Calculated properties

crystal  space group  system  functional  remark  defect formation energy [eV]
Ti<sub>2</sub>MnIr<sub>2</sub>CuGa<sub>2</sub>  P-4m2, No. 115  neutral Ti-on-Cu antisite (Ti<sub>Cu</sub>), 32-atom cell, from the pure elements  SCAN+rVV10  doubtful: it includes the strain energy of another functional's geometry  -0.12